r2SCAN+rVV10 gives Cu2MgSiTe4 (Pc) a magnetic moment of 0.0 μB/atom.
TASK gives AgGaCl4 (P21/c) a theoretical excess of the least direct gap over the band gap in TASK of 0.00 eV.
r²SCAN predicts that Ni<sub>6</sub>Hf<sub>3</sub>Si<sub>8</sub> (P4/mmm, #123) has a theoretical band gap of 0.0 eV.
r2SCAN+rVV10 predicts that Ta<sub>2</sub>HfBi<sub>2</sub>Sr<sub>2</sub>O<sub>12</sub> (Pc, #7) has a shear modulus of 76 GPa and a Young's modulus of 181 GPa.
r2SCAN+rVV10 gives MnMg<sub>2</sub>N<sub>2</sub> (C2/m, #12) a volume of 12 Å³/atom.
r²SCAN predicts that the (111) face of NiHf<sub>2</sub> (I4/mcm, #140) (without spin polarization) has a surface energy of 2.1 J/m2.
HSE gives VNb<sub>2</sub>Ba<sub>3</sub>O<sub>9</sub> (P-3m1, #164) a theoretical least direct gap of 1.42 eV and a theoretical band gap with spin-orbit coupling of 1.23 eV.
r²SCAN gives FeW<sub>2</sub>B<sub>2</sub> (Immm, #71) (remark: the magnetic order is undecided) a magnetic moment of 0.3 μB/atom.
the study of adsorption in HSE06 (starting from r2SCAN's structures) gives the (111) surface of cubic Sr2Si (Fm-3m) an adsorption energy of S by HSE06 of -2.16 eV.
r²SCAN gives PbPd<sub>2</sub>La (Pmma, #51) a bulk modulus of 77 GPa.
r²SCAN gives MgBi<sub>2</sub>La<sub>4</sub>O<sub>4</sub> (Cmce, #64) (elements: metals) an energy of the cheapest swap of two unlike atoms of 2.28 eV.
r²SCAN predicts that AlW3N6 (P63/mcm) has a volume of 10 Å³/atom.
r2SCAN+U predicts that NiMgO<sub>2</sub> (R-3m, #166) (remark: the magnetic order is undecided) has a magnetic moment of 0.5 μB/atom.
HSE predicts that NaAgAu2Hf2O6 (C2/m) has a theoretical least direct gap of 3.01 eV and a theoretical band gap with spin-orbit coupling of 2.91 eV.
r2SCAN+rVV10 gives Cu3Mg3HgSbO8 (R-3m) a volume of 12 Å³/atom.
r²SCAN gives Cu<sub>3</sub>Hf<sub>8</sub>YLaCa<sub>3</sub>SrTe<sub>6</sub> (I4/mmm, #139) a density of 7.82 g/cm³, an energy above competing phases of 35 meV/atom, a cohesive energy of 5.01 eV/atom and a states at Fermi level of 0.35 per eV per atom.
r²SCAN gives RbCrO2 (R-3m) a magnetic moment of 0.0 μB/atom.
r²SCAN predicts that Mg<sub>4</sub>GeS<sub>2</sub> (Fd-3m, #227) has a formation energy of -0.9 eV/atom.
r²SCAN predicts that the (111) face of AlCuPt<sub>4</sub> (Cmmm, #65) has a work function of 4.9 eV.
r²SCAN predicts that ZnB144O23 (Cm) (no spin) has a density of 2.68 g/cm³ and a cohesive energy of 6.37 eV/atom.
PET-MAD, on structures that it relaxed and DFT didn't predicts that the (001) face of Sc<sub>3</sub>SiB<sub>6</sub> (Pmma, #51) (remark: on (001), next to Si) has an energy of H2O's fragments side by side by a learned potential, which relaxed the structures of -1.12 eV.
DD-r2SCANH with spin-orbit coupling predicts that ordered Ge<sub>0.75</sub>Si<sub>0.25</sub>O<sub>2</sub> (P3<sub>1</sub>21, #152) has a theoretical band gap of 8.1 eV.
r²SCAN gives Sm2OS2 (P21/c) (remark: 4f moments left out) a magnetic moment of 0.0 μB/atom.
r2SCAN+rVV10 gives the (211) surface of PtSn (Pm-3m) a work function of 4.4 eV.